Within SevenNet-l3i5 (machine-learned potential), a C2 Fe1 Sc2(001) slab (C2/m, #12) (10.8 Å thick film) is found to have a specific surface energy of 1.81 J/m².